Calculated properties

Task: estimate the PET-MAD-S 1.6 (machine-learned potential) result for a neutral Mg vacancy in Mg3Y3IrCuZn (space group P3) (27-atom cell, from the pure elements).
Answer: formation energy E_f 1.48 eV

Q: What does DFT (LDA) give for neutral V_Al (site 2 of 6) in triclinic Al3PAsSb (space group P1) (48-atom supercell, referenced to the pure elements) (remark: doubtful: it includes the strain energy of another functional's geometry)?
A: The formation energy E_f is 3.05 eV.